First-principles data

PBEsol on r2SCAN geometries gives tungsten diffusing by the vacancy mechanism in cubic HfN (hafnium mononitride) (space group Fm$\bar{3}$m, #225) (substituting for Hf, as a complex with a vacant Hf site) (remark: not checked against measurements; activation energies built on it missed their lab check) an E$_{m}$ (3D) of 4.49 eV and an E$_{saddle}$,max (solute hops) − E$_{min}$ (solute–vacancy pair) of 4.49 eV.
HSE06 on r2SCAN geometries gives an H atom (neighbours Zn at 1.70 Å (which has 4 O), Zn at 1.93 Å (4 O), In at 2.04 Å (5 O); nearest O at 2.71 and 2.78 Å) at an O vacancy holding one H (charge +1; as H on metal; the missing O was bonded to 2 In and 2 Zn; nearest metals Zn at 1.7 Å, Zn at 2.0 Å, In at 2.1 Å, In at 3.0 Å and In at 3.5 Å) in amorphous InGaZnO4 (cooled at 270 K/ps) (remark: such values missed their lab check, which had only other elements; a learned potential made the glass) an electric quadrupole coupling constant C_Q of the ²H nucleus of 0.046 MHz and a η$_{Q}$ of 0.83.